Simulation summary

rev-vdW-DF2//r2SCAN+rVV10 gives the reaction Al* + 3 F* + Si(CH3)3(OCH3)(g) → Al vacancy + AlF2(OCH3)(g) + SiF(CH3)3(g) at a top Al atom (originally bonded to 2 O and 2 F) on am-Al₂O₃ with 7.2 F per nm² of surface (1.11 nm² slab cell) (remark: r2SCAN+rVV10 missed its lab check on which materials etch; one patch of a glass that a learned potential made; the surface is metastable, as it has a lower form) an overall ΔE per removed atom of 2.72 eV.
B3LYP-D4/C-PCM predicts that the third transition state in the aqueous cleavage of the Si-N bond of Si(NH2)3-NH2 (a cluster model of silicon nitride) by HO2⁻ (keeping its O-O bond) (3 further explicit waters, etchant at 1 mol/L, associative path; at this point: Si-N breaks) has a Si–N(leaving group) distance of 2.596 Å and a modulus of the imaginary frequency ωi of 109 1/cm.
r2SCAN+rVV10 predicts that FC6H4NH2 adsorbed on bare Cu(111) (0.88 nm² cell) has an adsorption-induced change in cell dipole moment, positive with the positive end outward of 0.53 e Å, a work-function shift on adsorption of -1.07 eV, a zero-point energy correction to the adsorption energy of 0.03 eV and a harmonic entropy change of adsorption, ΔS_ads(250 °C, 1 bar) of -178 J/(mol K).
r2SCAN with semicore states predicts that an O atom (bonded to 1 In, 1 Ga and 1 Zn at 1.81 to 2.16 Å) in low-density amorphous structure of InGaZnO₄ at 5.53 grams per cubic centimetre (quenched structure 7, no defects) (remark: such values missed their lab check; a learned potential made the glass) has a C_Q(¹⁷O) of 5.45 MHz.
hybrid DFT (HSE06) gives an O vacancy with added 2 H near the interface of amorphous SiO2 on amorphous InGaZnO4 (model 2) (5.7 Å into the amorphous SiO2 from interface 1) (remark: one site in one model; the passivant doesn't stay bonded at the defect; includes a wider rearrangement of the stack; its depth differs with its charge; this method missed its lab check) a trap energy ET − EV for the +4/0 transition, with respect to the a-InGaZnO₄ valence band of 1.64 eV.
r2SCAN+rVV10 on rescaled rev-vdW-DF2 geometries predicts that Ta substituted for one Mo atom 0.1 Å beneath the Mo/Si-terminated tetragonal MoSi₂(110) surface (remark: the same calculation in rev-vdW-DF2 missed its lab check on pure metals) has a ΔE_sub (Ta from Ta(s), Mo to Mo(s)) of 0.33 eV and an E_seg (vs. equivalent site 4.6 Å deep, negative when this site is preferred) of -0.16 eV.
LC-ωPBE-D3(BJ)/SMD//B3LYP-D4 predicts that the reaction of aqueous OH⁻ with the arsenic-doped oxide model cluster SiF₃-OAs(OH)₂ that breaks the Si–O bond (microsolvated by 3 extra waters, 1 mol/L etchant, associative route) (remark: this method missed its lab check; the change with temperature is unreliable) has a log10 of the reaction rate per bond in 1/s from the Eyring equation at 80 °C with 1 M etchant of 3.7.
ωB97M-V//ωB97X-D3(BJ) gives the gas-phase dissociation dmp⁺ (rearranged) → CH2NMe2⁺ + C2H4 (parent molecule: 3-dimethylaminopropyl radical) (remark: not checked against measurements) a 0 K dissociation energy of 1.17 eV.
ωB97X-D3(BJ) predicts that gaseous PH2Et⁺ (doublet, cation of: ethylphosphine) has a stockholder (Hirshfeld) charge on P of 0.53 e, a Hirshfeld charge per terminal H on the central P atom of 0.09 e, an ethyl ligand charge (Hirshfeld) of 0.28 e, a Hirshfeld Nα − Nβ for the P atom of 0.79, a Hirshfeld atomic spin population of each lone hydrogen atom on the central phosphorus of 0.04 and a Hirshfeld spin population on the ethyl ligand of 0.14.
B2GP-PLYP-D3(BJ)//ωB97X-D3(BJ) predicts that the gas-phase dissociation Ru(MeCp)H → Ru(MeCp) + H (remark: not checked against measurements) has a BDE at 0 K of 3.20 eV.
scalar-relativistic r2SCAN gives the isolated neutral Se–I diatomic system (lowest electronic state located, positive if the negative end points away from I) a permanent dipole moment (PDM) at R = 0.3 Å of -1.76 D, a permanent dipole moment (PDM) at R = 0.35 Å of -2.43 D, a permanent dipole moment (PDM) at R = 0.4 Å of -1.37 D, a permanent dipole moment (PDM) at R = 0.45 Å of -2.45 D, a permanent dipole moment (PDM) at R = 0.5 Å of -0.24 D and a permanent dipole moment (PDM) at R = 0.6 Å of -0.04 D.
CCSD(T)//ωB97X-D3(BJ) gives the reaction of HfF₄ with HI to form HfF₃I and HF in the gas phase (remark: the same calculation in ωB97M-V missed its lab check on transition metals' reaction enthalpies) a ΔH of reaction at 298 K of 35.7 kJ/mol.